Q: What does HSE06-D3(BJ)//r2SCAN+rVV10 give for the etch step (*O)3Si(CF3) + H2O(g) → (*O)3Si(OH) + CHF3(g) (H2O replacing CF3) on hydroxylated α-cristobalite SiO2(101) (4.9 OH/nm², single silanols) (cell area 1.63 nm²) (remark: not checked against measurements)?
A: The E_ads = E(surface + reactant) − E(surface) − E(reactant) is -0.54 eV, the ΔE (separated reactants → separated products) is -1.50 eV, the E(adsorbed products) − E(separated reactants) is -1.75 eV and the desorption energy of the gas-phase product is 0.25 eV.

Q: What does rev-vdW-DF2//r2SCAN+rVV10 give for the reaction GeH4(g) + Cl* → H* + GeH3Cl(g) (exchange with a surface group; the two bonds swap partners) at a surface Si atom on Cl-covered Si(110) (1.25 nm² cell) (remark: not checked against measurements; includes the strain of a crowded layer)?
A: The adsorption energy before reaction, E(adsorbed) − E(separated) is -0.16 eV, the ΔE_rxn from the separated reactants to the separated products is -0.23 eV, the reaction energy to the adsorbed product state, referenced to the separated reactants, before desorption is -0.49 eV and the desorption energy of the gaseous product is 0.26 eV.